Simulation summary

Task: estimate the B2GP-PLYP-D3(BJ)//ωB97X-D3(BJ) result for the H⁻ + IrHF2⁺ ion-pair channel of gas-phase IrH2F2 under electron impact (remark: not checked against measurements).
Answer: thermochemical threshold energy at 0 K 12.41 eV

Task: estimate the r²SCAN+rVV10 result for the reaction Hf-O + NH3 → Hf-NH2 + H-O of one molecule with one Hf-O bond in HfO2 in non-crystalline form (one typical site with d(Hf–O) = 2.25 Å, CN(attacked Hf) = 6 O, CN(leaving O) = 3 Hf, ∠Hf–O–Hf = 106° and 140° to this bond, no molecule present yet) (remark: a learned potential made the glass).
Answer: Bader charge of the attacked Hf 2.63 e and Bader charge of the leaving O -1.28 e

Task: estimate the HSE06 ΔSCF on r²SCAN+rVV10 geometries result for a surface O atom (bonded to Si, and to Ta of the adsorbate; 0.1 Å above the adsorbate-free surface's top heavy atom) beside the adsorbed product of the step O-Ta(NMe2)4* + H2O → O-Ta(NMe2)3(OH)* + HNMe2 (earlier: Ta(NMe2)5 binds at O-H and loses NMe2 as HNMe2) on α-cristobalite SiO2(101) surface with 4.9 single silanol groups per nm² (adsorbed at a surface density of 0.61 × 10¹⁴ per cm²) (remark: its lab check passed, but had no case like this; the product may have lower forms).
Answer: core-level O 1s binding energy (from the vacuum level of the adsorbate-free surface, calibrated to one measured line) 536.69 eV and core-level O 1s binding-energy shift (relative to the substrate's own line) -1.26 eV

Task: estimate the RPBE ΔSCF on r²SCAN+rVV10 geometries result for a C atom (bonded to N and 2 C; 4.2 Å above the adsorbate-free surface's top heavy atom) of intact adsorbed benzotriazole on bare TiN (100) substrate (adsorbed at a surface density of 0.86 × 10¹⁴ per cm²) (remark: its lab check passed, but had no case like this; the hole is probably overscreened in this small cell; a charge-transfer final state, so the main line may lie higher).
Answer: core-level C 1s binding energy (from the Fermi level, calibrated to one measured line) 286.38 eV

Task: estimate the B3LYP-D4/C-PCM with no outer waters result for the neutral complex [In(C2H6O7P2)(OH)(H2O)3] in water (octahedral, singlet, ligand bound by 2 phosphoryl O, protonated at alcohol O and phosphoryl O ×2; ligand, in any protonation state: 1-hydroxyethane-1,1-diphosphonate).
Answer: O-H bond length of the most positive H 0.973 Å, zero-point energy 510.1 kJ/mol and coordination number of In 6

Task: estimate the r²SCAN+rVV10 result for the reaction GeCl4 → GeCl3* + Cl* (opening one of the surface's Si-Si bonds) on Si(100)-(2×1), with one H on each dimer atom (1.18 nm² cell) (remark: this method missed its lab check on barriers; from a constrained structure, not a true saddle).
Answer: activation barrier (from the adsorbed state) 1.62 eV and transition-state energy (relative to the separated reactants) 1.29 eV

Task: estimate the RPBE + transition-state theory with a kT/h prefactor result for regular network Si-O bond near the interface of a-SiO2 with an a-HfO2 overlayer (1.3 Å into the amorphous SiO2 from interface 1, total charge 0, reaction: Si-O + H2O → Si-OH + H-O) (remark: one path at one site in one model; not checked against measurements).
Answer: log10 of the zero-point-corrected forward rate per second (at 125 °C) -32.7, log10 of the zero-point-corrected forward rate per second (at 400 °C) -13.8, log10 of the zero-point-corrected reverse rate per second (at 125 °C) -1.3 and log10 of the zero-point-corrected reverse rate per second (at 400 °C) 4.7

Q: What does r²SCAN+rVV10 give for Ba-doped SrTiO3 perovskite (4 Ba replacing Sr per 8 f.u.) (one quasi-random cell, (001) film clamped to the lattice of LaNiO3, space group P42mc) (remark: not checked against measurements; functionals give different forms of the perovskite cell; for one orientation of the dopants)?
A: The largest displacement of O from its ideal site is 0.13 Å.

Task: estimate the transition-state theory on ωB97M-V//r²SCAN+rVV10 result for the reaction RuCpEt(CO)2 → Ru(C5H5)Et(CO)* + CO (RuCpEt(CO)2 = dicarbonyl(cyclopentadienyl)(ethyl)ruthenium) on β-Si3N4(0001) with 6.0 OH and 6.0 NH per nm² (1.50 nm² cell, gas at 10 Pa) (remark: r2SCAN+rVV10 missed its lab check on sticking probabilities; the slab has a lower form; with estimated vibrations).
Answer: log10 of the net rate per site in s⁻¹, ignoring competing reactions (150 °C) -16.9, log10 of the net rate per site in s⁻¹, ignoring competing reactions (250 °C) -13.9, log10 of the net rate per site in s⁻¹, ignoring competing reactions (350 °C) -11.8 and log10 of the net rate per site in s⁻¹, ignoring competing reactions (450 °C) -10.3

Q: What does rev-vdW-DF2//r²SCAN+rVV10 give for the removal of one surface atom as AlI(g) on Al(111) + 3.6 I/nm² (adsorbed on the bare surface) (0.83 nm² supercell) (remark: not checked against measurements; an upper bound)?
A: The removal energy (at the easiest site found, with any ligands taken from the surface) is 2.35 eV.

Task: estimate the DFT-LDA result for La/Ta co-substituted Pca2₁ ZrO2 (La on 6.25% of cation sites, Ta on 6.25% of cation sites) (zero stress, single Zr28La2Ta2O64 SQS, homogeneous polarization switching via Pbcm, O ions crossing the cation planes) (remark: not checked against measurements).
Answer: switching barrier 121.0 meV per formula unit, energy of the reversed state relative to the start, with the dopants left in place -0.2 meV per formula unit and spontaneous polarization (half the charge switched along c) 67.1 μC/cm²

Q: What does HSE06 on r²SCAN geometries give for an O atom (bonded to 1 In, 1 Ga and 2 Zn at 1.90 to 2.29 Å) in amorphous InGaZnO4 with a low mass density of 4.75 g cm⁻³ (melt-quench model no. 8, without defects) (remark: such values missed their lab check; a learned potential made the glass)?
A: The quadrupole coupling C_Q of ¹⁷O is -2.46 MHz.

Task: estimate the rev-vdW-DF2//r²SCAN+rVV10 result for the reaction O-H* + MoCl5 → O-MoCl4* + HCl at a full inhibitor layer of aniline (bound by aniline + OH* → C6H6N* + H2O; 4.2 per nm²), less one molecule per cell, on Cu2O(100) model of the Cu native oxide, with 5.6 bridging OH sites per nm² (surface cell area 1.43 nm²) (remark: not checked against measurements).
Answer: reaction energy (from the separated reactants to the separated products) -0.46 eV

Task: estimate the CCSD(T)//PBE0-D3(BJ) result for the gas-phase reaction SiCl2(NMe2)2 → SiCl2(NMe2) + NMe2 (remark: not checked against measurements).
Answer: bond dissociation enthalpy at 298 K 414.9 kJ/mol

Task: estimate the r²SCAN+rVV10 result for Mo/Cu(110) (single adatom, 1.5% biaxial tensile strain) (remark: this method missed its lab check on metal adatoms; one such structure, met by chance).
Answer: adsorption energy from the free atom, once it has entered or rearranged the surface -3.514 eV

Task: estimate the r2SCAN meta-GGA result for Gd-doped wurtzite Al0.75Sc0.25N with Gd on 2.08% of cation sites (zero external stress, single Al35Sc12GdN48 SQS cell, concerted ferroelectric switching via layered hexagonal geometry).
Answer: spontaneous polarization (half the charge switched along c) 116.5 μC/cm²